When an O atom (bonded to 1 In, 1 Ga and 1 Zn; 3.34 Å from the defect) at an O vacancy holding one H (charge -1; as H on metal; the missing O was bonded to 4 In; nearest metals In at 1.9 Å, In at 2.0 Å, In at 2.5 Å, In at 2.7 Å and Ga at 3.6 Å) in amorphous InGaZnO4 of low density (5.53 g/cm³) is calculated with LAK on r²SCAN geometries (remark: such values missed their lab check; a learned potential made the glass; metals trap two of the electrons, and in HSE06 such forms are almost never as stable as charge +1; includes a lasting rearrangement of the glass), the ¹⁷O quadrupolar coupling constant C_Q is 5.22 MHz.